(001)-oriented rock-salt PbS surface, 8.8 Å thick film | HSE06@PBE | ionization potential (IP) 4.69 eV [observed: PbS (Fm-3m): ionisation energy 5 eV (photoemission threshold)]
(11-20)-oriented MgZn4Te5 surface in R3m, no. 160, 6.5 Å thick film | r²SCAN | ionization potential (IP) 5.54 eV
NbMoReS6, neutral V(S) defect (next to 1 Mo and 2 Re) in a sheet, calculated in a cell of 27 atoms | r²SCAN | ionization potential (IP) 5.75 eV
HfS3 in P21/m, no. 11, free-standing 2D crystal, 2-layer-thick film | DFT-LDA | ionization potential (IP) 6.04 eV
(11-20)-oriented Al2CS surface in R3m, no. 160, 8.7 Å thick film | r²SCAN | ionization potential (IP) 4.66 eV
rock-salt PbTe in Fm-3m, (001) surface, 9.8 Å film | r²SCAN | ionization potential (IP) 4.75 eV [observed: PbTe (Fm-3m): ionisation energy 4.9 eV (photoemission threshold)]
BiSbSTe2 in R3m, no. 160, free-standing 2D crystal, 1 monolayer | DFT-LDA (remark: doubtful) | ionization potential (IP) 5.16 eV
BiSbSe3 in R3m, sheet, 3 layers | HSE (remark: doubtful) | ionization potential (IP) 5.68 eV
(11-20)-oriented Ga2NAs surface in R3m, no. 160, 5.4 Å thick film | GGA-PBEsol | ionization potential (IP) 4.95 eV
BN, free-standing 2D crystal | HSE06@PBE | ionization potential (IP) 6.62 eV
ScBiSb2Se6, free-standing 2D crystal | r²SCAN (remark: doubtful) | ionization potential (IP) 6.10 eV
Ga2TeSe in R3m, no. 160, free-standing 2D crystal, 1 monolayer | r2SCAN+D3(BJ) (remark: doubtful) | ionization potential (IP) 5.35 eV
(11-20)-oriented Al2NP surface in R3m, no. 160, 5.2 Å thick film | GGA-PBEsol | ionization potential (IP) 5.24 eV
Ga2AlPAs2 in P3m1, (11-20) surface, 6.0 Å film | GGA-PBE | ionization potential (IP) 5.26 eV
BiScSTe2, free-standing 2D crystal | rVV10+U (remark: doubtful) | ionization potential (IP) 5.95 eV
LiIO3 in P63, (10-10) surface, 14.0 Å film | GGA-PBEsol | ionization potential (IP) 6.48 eV
Ge5Si2C in P3m1, (11-20) surface, 9.4 Å film | GGA-PBEsol | ionization potential (IP) 4.82 eV
(11-20)-oriented Al2CTe surface in R3m, no. 160, 7.3 Å thick film | HSE | ionization potential (IP) 5.11 eV
(10-10)-oriented wurtzite SiGe surface in P63mc, no. 186, film thickness: 6.8 Å, termination: H | GGA-PBEsol | ionization potential (IP) 4.53 eV
InB2N3 in R-3c, sheet, 2 layers | rev-vdW-DF2 | ionization potential (IP) 5.66 eV
(001)-oriented TaNO surface in C2/m, no. 12, 19.2 Å thick film | GGA-PBEsol | ionization potential (IP) 6.09 eV
(110)-oriented α-SnS surface, 5.7 Å thick film | DFT-LDA | ionization potential (IP) 5.56 eV [observed: SnS (Pnma): ionisation energy 4.71 eV (single crystal, 300 K, XPS)]
(010)-oriented Ga6PAs5 surface in Cm, no. 8, 18.2 Å thick film | HSE06@PBE | ionization potential (IP) 5.28 eV
Ge2Se3S, free-standing 2D crystal | r2SCAN+rVV10 | ionization potential (IP) 6.04 eV
Zr2Ti2S5Se3, free-standing 2D crystal | HSE | ionization potential (IP) 5.97 eV
Sb2S3, free-standing 2D crystal | DFT-LDA | ionization potential (IP) 5.41 eV
Mg2SnSiN4 in I-4, (100) surface, 4.7 Å film | HSE06@PBE | ionization potential (IP) 5.21 eV
(100)-oriented GeSiO4 surface in Cmmm, no. 65, 9.1 Å thick film | r²SCAN | ionization potential (IP) 8.18 eV
(0001)-oriented β-Si3N4 surface in P63/m, no. 176, 7.3 Å thick film | r²SCAN | ionization potential (IP) 6.01 eV
(0001)-oriented Sc2O3 surface in P-3m1, no. 164, 16.6 Å thick film | DFT-LDA | ionization potential (IP) 7.35 eV
V3ReS8, free-standing 2D crystal | GGA-PBE | ionization potential (IP) 5.99 eV
Sc2Se2Te in R-3m, no. 166, free-standing 2D crystal, 1 monolayer | HSE | ionization potential (IP) 6.25 eV